Q: What does r2SCAN+rVV10 give for CrSeI (space group Cmcm)?
A: The sizes of spin moments (with spin-orbit coupling, Cr) is 2.93 μB, the sizes of spin moments (with spin-orbit coupling, Se) is 0.15 μB and the net spin moment (with spin-orbit coupling) is 3.00 μB per formula unit.

Task: estimate the r2SCAN with HSE06 band edges result for a hydrogen interstitial in KCa4B3O9 (space group Ama2) (growth conditions giving the lowest defect formation energy).
Answer: formation energy with Fermi level at valence band top (charge +1) -1.89 eV and formation energy with Fermi level at valence band top (charge -1) 5.63 eV

Q: What does r2SCAN with HSE06 band edges give for a tungsten dopant on a tantalum site in Nb7TaLi8O24 (space group R3) (remark: further charges may be stable)?
A: The emission width at 300 K (hole capture at charge 0) is 0.53 eV.

Task: estimate the HSE result for a (0 1 0)-oriented Sn2CaSrO6 surface (space group Pmn21) (top layer 2 O, then SrO, from the bulk band edges).
Answer: ionization potential 7.44 eV

Q: What does HSE give for a cadmium monovacancy in CdHg3S4 (space group Pmn21)?
A: The transition level above valence band (+4/+2) is 0.53 eV, the transition level below conduction band (+4/+2) is 0.36 eV, the transition level above valence band (+2/0) is 0.56 eV, the transition level below conduction band (+2/0) is 0.33 eV, the transition level above valence band (0/-2) is 0.79 eV and the transition level below conduction band (0/-2) is 0.10 eV.

Q: What does r2SCAN+rVV10 give for a dilute Si solute in Nb2PdS6 (space group C2/m) (remark: it replaces Pd; with a chemical potential of -0.91 eV for the replaced atom)?
A: The heat of solution from its element is -0.57 eV.

Q: What does r2SCAN+rVV10 give for the (110) surface of Sr3LaP3 (space group P213) (ending in P over SrLaP2)?
A: The outer atoms move out from slab middle (P) is -0.24 Å.

Task: estimate the r2SCAN with HSE06 band edges result for a barium monovacancy in melilite-type barium magnesium disilicate (remark: further charges may be stable).
Answer: transition level above valence band (-1/-2) 2.41 eV and transition level below conduction band (-1/-2) 3.86 eV

Task: estimate the r2SCAN+rVV10 result for the (001) surface of Ag2CdSnSe4 (space group I-42m) (ending in half a plane of Ag over 2 Se, from the bulk band edges).
Answer: ionization potential 5.20 eV

Task: estimate the r2SCAN with HSE06 band edges result for a tin dopant on an indium site in Al7InN8 (space group Cm) (reservoirs: phases into which the host would decompose) (remark: further charges may be stable).
Answer: formation energy with Fermi level at valence band top (charge +1) -2.21 eV and formation energy with Fermi level at valence band top (charge -1) 6.76 eV

Task: estimate the r2SCAN+rVV10 result for the (110) surface of K3BAs2 (space group C2/c) (ending in As over K, from the bulk band edges).
Answer: ionization potential 3.76 eV

Q: What does r2SCAN with HSE06 band edges give for an oxygen interstitial in scheelite lutetium niobate (space group I41/a) (growth conditions giving the lowest defect formation energy)?
A: The formation energy with Fermi level in mid gap is 2.59 eV.